We ran transition-state theory on rev-vdW-DF2//r2SCAN+rVV10 on the reaction Mo(NMe2)4 → Mo(NMe2)3* + NMe2* (Mo(NMe2)4 = tetrakis(dimethylamido)molybdenum) on clean Mo(110) (1.12 nm² cell, gas at 10 Pa) (remark: this method missed its lab check on sticking probabilities; a higher saddle may lie on the way; other bonds change too; the adsorbed molecule has a nearly broken bond) and found that its Arrhenius activation energy for reaction from the adsorbed state (250 °C) is 0.05 eV and its log10 of the rate constant from the adsorbed state in s⁻¹ at 250 °C is 12.5.
When Cl⁺ fragment ion production via e⁻ + SnCl4(PH3) → SnCl3(PH3) + Cl⁺ + 2e⁻ in the gas phase is calculated with ωB97M-V//ωB97X-D3(BJ) (remark: not checked against measurements), the 0 K thermochemical threshold energy is 16.46 eV.
When a freestanding nanowire (growth direction [2-1-10], diameter 0.6 nm) of WC (space group P-6m2, no. 187) (8 atoms per repeat, as W4C4) is calculated with RPBE on rescaled r2SCAN geometries (remark: this method missed its lab check on elements' work functions), the workfunction ϕ is 4.59 eV.
We ran ωB97M-V//ωB97X-D3(BJ) on the gas-phase dissociative ionization e⁻ + SiEt(OMe)2 → Si(OMe)2⁺ + C2H5 + 2 e⁻ (remark: not checked against measurements) and found that its 0 K thermochemical threshold energy is 9.98 eV.